First-principles data

Formula, Case, Theory, Remark, Transition-state energy (relative to the separated reactants) [eV], Activation barrier (from the adsorbed state) [eV], Reaction energy (from the separated reactants to the adsorbed products) [eV], Reaction energy (from the separated reactants to the separated products) [eV]
"methylated amorphous SiO2 as a model for SiOCH, with 2.8 Si–CH3 nm⁻² and 1.4 OH nm⁻²", "reaction O-[C4H12NSi]* + Hf(NMe2)4 → O-Hf(NMe2)3* + [C4H12NSi]NMe2 (Hf(NMe2)4 = tetrakis(dimethylamido)hafnium) at a full inhibitor layer of bis(dimethylamino)dimethylsilane (bound by SiMe2(NMe2)2 + H* → SiC4H12N* + C2H7N; 0.7 per nm²), surface cell area 1.45 nm²", optB88-vdW//r2SCAN+rVV10, not checked against measurements; one patch of a glass that a learned potential made; the slab may have a lower form, 1.07, 2.20, -0.90, -0.51
β-Si3N4(0001) surface terminated with 6.0 OH nm⁻² and 6.0 NH nm⁻², "reaction O-[C4H12NSi]* + HfCl4 → O-HfCl3* + [C4H12NSi]Cl at a full inhibitor layer of bis(dimethylamino)dimethylsilane (bound by SiMe2(NMe2)2 + H* → SiC4H12N* + C2H7N; 2.0 per nm²), surface cell area 1.50 nm²", rev-vdW-DF2//r2SCAN+rVV10, not checked against measurements; the slab has a lower form, 1.72, 2.40, 0.23, 0.27